Computed values

We ran HSE06 on oxygen vacancy (V_O) in the vicinity of the SiO₂/Si(111) interface (4.5 Å into the amorphous SiO2 from interface 1, at a site bonded to 2 Si) (remark: one site in one model; one charge is only metastable; this method missed its lab check) and found that its E(+2/+1) − E_V, with E_V of Si is -0.61 eV, its E_C − E_t (+2/+1, Si) is 1.73 eV, its Fermi level above the amorphous SiO₂ VBM at which charge states +2 and +1 have equal formation energy is 2.95 eV, its (+2/+1) charge transition level below the CBM of amorphous SiO₂ is 4.53 eV, its E(+2/0) − E_V, with E_V of Si is -1.23 eV and its E_C − E_t (+2/0, Si) is 2.36 eV.
When H_i close to the Si(111)–Si₃N₄ boundary (1.3 Å into the amorphous Si3N4 from interface 2, bonded to 1 N at charge +1, bonded to 1 N at charge -1) is calculated with HISS (remark: one site in one model; its rebonding leaves an atom further out short of a bond; the H stays a proton, with its electrons on the stack's own atoms; the same calculation in HSE06 missed its lab check), the E(+1/0) − E_V, with E_V of Si is 1.09 eV.
When a silicon vacancy close to the Si(001)/Al₂O₃ interface (4.6 Å into the Si from interface 2, the lower (001) face of Si against Al2O3, at a site bonded to 4 Si) is calculated with HSE06 (remark: one site in one model; one charge is only metastable; a nearby site is lower; a lower state of another sort isn't counted; not converged with the cell's size; this method missed its lab check), the E(-2/-3) − E_V, with E_V of Si is 1.48 eV, the E_C − E_t (-2/-3, Si) is -0.36 eV, the Fermi level above the amorphous Al₂O₃ VBM at which charge states -2 and -3 have equal formation energy is 4.89 eV and the (-2/-3) charge transition level below the CBM of amorphous Al₂O₃ is 0.54 eV.
When a silicon vacancy close to the Si(001)/Si₄O₅N₂ interface (0.6 Å into the Si from interface 2, at a site bonded to 2 O + 2 Si) is calculated with HISS (remark: one site in one model; a metastable level in HSE06; a nearby site is lower; a lower state of another sort isn't counted; the defect moves or rebonds away from this site; includes a wider rearrangement of the stack; its rebonding leaves an atom further out short of a bond; the same calculation in HSE06 missed its lab check), the E(0/-1) − E_V, with E_V of Si is 1.29 eV and the E(-1/-2) − E_V, with E_V of Si is 1.36 eV.
When an O vacancy with added 2 H near the interface of HfO2/SiO2 on Si(001) (0.1 Å into the amorphous SiO2 from interface 1, the upper (001) face of Si against SiO2) is calculated with HSE06 (remark: one site in one model; a metastable level; the passivant doesn't stay bonded at the defect; this method missed its lab check), the E(+2/+1) − E_V, with E_V of Si is 0.09 eV.
When H_i close to the Si(001)–HfO₂ boundary (0.5 Å into the Si from interface 2, the lower (001) face of Si against HfO2, bonded to 1 O at charge +1, bonded to 2 Hf at charge -1) is calculated with HISS (remark: one site in one model; its depth differs with its charge; the same calculation in HSE06 missed its lab check), the E(+1/-1) − E_V, with E_V of Si is 1.07 eV.
We ran r2SCAN on an O vacancy near an interface of the Hf₀.₅Zr₀.₅O₂/SiO₂/Si(001) stack (2.2 Å into the amorphous SiO2 from interface 4, the lower (001) face of Si against SiO2, at a site bonded to 2 Si) (remark: one site in one model; one charge is only metastable; the same calculation in HSE06 missed its lab check) and found that its E(+1/0) − E_V, with E_V of Si is -0.58 eV.
When substitutional B on a threefold-coordinated Si site with three Si neighbors near the Si₂N₂O/Si(001) interface (1.0 Å into the Si from interface 2) is calculated with HSE06 (remark: one site in one model; this method missed its lab check), the E(0/-1) − E_V, with E_V of Si is 0.88 eV.